{"formula": "wurtzite AlN", "sg": "P63mc", "case": "Ti on Al's site next to Zr on Al's site, charge -1, spin 1/2, about Cs symmetry, nucleus: Al with 4 N at 1.80 to 1.91 Å, 3.19 Å from the atom with the most spin, mean of 2 alike", "xc": "r2SCAN on HSE06 geometries", "remark": "the ground state is unsure; the isotropic part lacks core polarization", "isotropic hyperfine parameter a for ²⁷Al [MHz]": 24.2, "b(²⁷Al) = (A∥ − A_iso)/2 [MHz]": 1.53}